First-principles data

Within r²SCAN, YCo4Ni (P-6m2) is found to have a formation energy from the elements of -0.1 eV atom⁻¹. Within r²SCAN, VAlEu<sub>2</sub>O<sub>6</sub> (Fm-3m, No. 225) is found to have a V/N of 11 Å³/atom. Within r2SCAN+rVV10, NpP (Fm-3m) is found to have a V/N of 24 Å³/atom. LaGdPt (Pnma) was studied in r²SCAN, where its calculated density equals 9.99 g/cc, its energy above the lowest-energy combination of other phases equals 9 meV per atom, its cohesive energy equals 5.46 eV atom⁻¹ and its DOS at E<sub>F</sub> equals 0.85 per eV per atom. Within r²SCAN, Na<sub>3</sub>RbO<sub>2</sub> (P4/nmm, No. 129) is found to have a V/N of 16 Å³/atom. Sm<sub>2</sub>Sb<sub>3</sub>Te (P4mm, No. 99) was studied in r²SCAN, where its calculated density equals 7.56 g/cc and its DOS at E<sub>F</sub> equals 0.488 per eV per atom. Ni2SbTe2 (P63/mmc) was studied in r²SCAN, where its calculated energy gap equals 0.0 eV. Fe<sub>2</sub>NiLiO<sub>4</sub> (P-1, No. 2) was studied in r2SCAN+U, where its net magnetization equals 0.9 μB per atom. Pt<sub>2</sub>TlO<sub>3</sub> (R-3m, No. 166) was studied in HSE, where its calculated energy gap equals 1.9 eV. NaLaOs4P4 (C2/m) (no spin) was studied in r2SCAN+rVV10, where its formation energy from the elements equals -0.6 eV atom⁻¹. Within r2SCAN+rVV10, Mg<sub>2</sub>Pb<sub>5</sub>Te<sub>2</sub>I<sub>10</sub> (P-3m1, No. 164) is found to have a net magnetization of 0.0 μB per atom. Within r2SCAN+rVV10, Ge<sub>2</sub>Sb<sub>2</sub>TeI<sub>5</sub> (P3m1, No. 156) is found to have a net magnetization of 0.0 μB per atom.